DFT results

Within PBE+D3, c-BP is found to have an energy relative to the wurtzite structure of -13.40 meV/atom.
Within r2SCAN meta-GGA, ZrOs intermetallic (space group #221) is found to have a density of states within about 0.2 eV of the Fermi level of 0.171 states/eV per atom, a mean Fermi velocity of 9.696 10⁵ m/s, a Drude plasma energy (mean over directions) of 4.790 eV and a resistivity times mean free path, ρλ (mean over directions) of 20.10 10⁻¹⁶ Ω m².